ωB97M-V//ωB97X-D3(BJ) gives gaseous MnI (name: manganese monoiodide) a Mn-centred 4s character of the orbital holding the additional electron in the structurally relaxed anion of 77 %, an I-centred 5p character of the orbital holding the additional electron in the structurally relaxed anion of 10 %, a Mn-centred 3d character of the orbital holding the additional electron in the structurally relaxed anion of 6 %, a contribution from outside the free atoms' occupied shells to the extra electron's orbital in the optimised anion of 6 % and a r.m.s. radius of the attached electron's orbital in the geometry-optimised anion of 2.3 Å.